DFT results

optB86b-vdW run on parallel PtSe2 (top)/HfS2 (bottom) bilayer along the AbC AbC → AbC BcA sliding path, sites lettered from the bottom, anions in capitals, strained to a common lattice (remark: not checked against measurements) finished: cell parameter a = 3.659 Å, Δ(V_vac,top − V_vac,bottom) = 66.4 mV, switchable out-of-plane polarization P_2D (half the absolute change in dipole per area) = 0.294 pC/m
ωB97X-D3(BJ) run on exchange reaction WCl6(g) + Si2H6(g) → WHCl5(g) + SiH3SiH2Cl(g) finished: Δ_rS(298 K, 1 bar) = 48.3 J/(mol K), ΔZPE of reaction = 5.3 kJ mol⁻¹
ωB97X-D3(BJ) run on gaseous GeF(OH)2⁻, singlet, anion of: fluorodihydroxogermanium finished: zero-point energy = 0.767 eV, lowest harmonic vibrational frequency = 151 1/cm, highest harmonic frequency ω_max = 3862 1/cm
scalar-relativistic MP2 run on Fe + As system (two neutral atoms in free space), lowest electronic state found, spin-unrestricted (remark: unlike r2SCAN's) finished: number of spin-up minus spin-down electrons with the atoms 1.6 Å apart = 5
RPBE on r2SCAN geometries run on excess Mo atom in non-crystalline TaC, relaxed from the largest voids, mean over sites (remark: the same calculation in r2SCAN missed its lab check; a learned potential made the glass; a lower path may be missing; the glass settled further at some sites; single hops understate the barrier to diffusion) finished: lowest single-hop migration barrier = 1.84 eV, transition-state solution energy for the easiest hop, relative to bulk molybdenum = 1.40 eV
r2SCAN+rVV10//rev-vdW-DF2 run on NH* + * → H* + N* on Si-terminated tetragonal MoSi2(112), with * a surface site (remark: not checked against measurements; the surface itself rearranges) finished: reaction energy at infinite separation of the adsorbed species = -0.06 eV
r2SCAN+rVV10 run on initially clean W(110) after adsorption of 1.2 O atoms per nm², 0.85 nm² cell finished: mean Bader charge before modification of surface W bonded to 1 O of the added atoms = -0.07 e, mean net atomic charge (Bader) after modification, surface W with 1 added O neighbors = 0.30 e, mean interatomic distance, prior to modification, along the W–W back bonds that stay intact, for surface W binding 1 added O = 2.717 Å, d_bb(W–W), mean over intact back bonds, after modification, surface W bonded to 1 added O = 2.744 Å
DFT (r2SCAN) run on amorphous form of InGaZnO4, O atom (bonded to 1 In, 1 Ga and 1 Zn; 2.93 Å from the defect) at an O vacancy holding one H (charge +1; as H on metal; the missing O was bonded to 1 In, 1 Ga and 1 Zn; nearest metals Zn at 1.9 Å, Ga at 2.0 Å, In at 2.2 Å, Ga at 2.6 Å and Ga at 2.9 Å) (remark: such values missed their lab check; a learned potential made the glass; the sign means little, as η is near 1) finished: ¹⁷O quadrupolar coupling constant C_Q = 5.26 MHz, asymmetry parameter of the nuclear quadrupole interaction = 0.97